Calculated properties

1. bare Ru(0001) against SiOCH (modelled by methylated amorphous SiO<sub>2</sub> with 2.8 Si-CH<sub>3</sub> and 1.4 OH per nm²), initial uptake of bis(ethylcyclopentadienyl)ruthenium after the inhibitor butanal (100 Pa; a full layer wherever it stays), precursor supplied at 10 Pa: transition-state theory on rev-vdW-DF2//r²SCAN+rVV10 (no better than guessing on published processes) (remark: this method missed its lab check on sticking probabilities; first steps on ideal surfaces, not a film's selectivity; one patch of a glass that a learned potential made; the limits are for a further step that takes 1 s or no time; the slab may have a lower form; this approach missed its lab check on selectivity; uptake on Ru(0001) is rough; uptake on SiOCH may be too high) lower bound on log10 of the ratio of uptake rates, Ru(0001) to SiOCH, at 150 °C 4.8, upper limit of log10 of the uptake rate on Ru(0001) over that on SiOCH at 150 °C 7.8